Computed values

| Formula | Space group | System | Theory | Compression modulus [GPa] | measured |
|---|---|---|---|---|---|
| La3SiCl3 | Pm-3m | spin-restricted | DFT-r2SCAN | 53 | - |
| Ni2ZrGa | R-3m | - | DFT-r2SCAN | 151 | - |
| goethite (FeO(OH)) | - | - | r2SCAN+U | 122 | bulk modulus 129 GPa (goethite, powder, 298 K, synchrotron XRD) |
| ReNF | Pca21 | spin-restricted | DFT-r2SCAN | 193 | - |
| LuAuIn | P-62m | no spin | DFT-r2SCAN | 99 | - |
| BaAl2ThO6 | P4/mmm | - | DFT-r2SCAN | 203 | - |
| ordered EuI1.5Br0.5 | P21/m | - | r2SCAN+rVV10 | 29 | - |
| alpha-CsPbBr3 | - | - | r2SCAN+rVV10 | 23 | CsPbBr3 (Pnma): bulk modulus 15.5 GPa |
| Gd3CoGa5 | P-62m | - | DFT-r2SCAN | 80 | - |
| spinel Y2CdSe4 | Fd-3m | - | DFT-r2SCAN | 57 | - |
| Th4Pa3Ru3 | P63mc | - | DFT-r2SCAN | 82 | - |
| PdGa | P213 | - | DFT-r2SCAN | 148 | - |
| TiCd | Pm-3m | no spin | DFT-r2SCAN | 105 | - |
| Hf2NiCu | Pm | spin-restricted | DFT-PBE | 138 | - |
| orthorhombic Ti3Sn | - | - | DFT-PBE | 116 | - |
| Hg2SnSe4 | Pmn21 | - | r2SCAN+rVV10 | 30 | - |
| Ti2FeIr4Zn | P4/mmm | - | DFT-r2SCAN | 243 | - |
| Ni5Al3Si2 | P4/mmm | - | DFT-PBE | 169 | - |
| Pd3Pt3Sn2Si | P-62m | - | DFT-r2SCAN | 176 | - |
| Be6B2O9 | C2 | - | DFT-r2SCAN | 224 | - |
| Cs3GaF6 | Fm-3m | - | r2SCAN+rVV10 | 40 | - |
| Ba2Yb2Bi2O | I4/mmm | - | r2SCAN+rVV10 | 44 | - |
| ScCuZnP2 | P3m1 | - | DFT-r2SCAN | 106 | - |
| NaAuF4 | I4/mcm | - | DFT-r2SCAN | 39 | - |